DFT results

compound  space group  system  functional  remark  formation energy E_f [eV]
YSeH  P-6m2  neutral Se vacancy, 24-atom cell, from the pure elements  LAK  doubtful: it includes the strain energy of another functional's geometry  4.02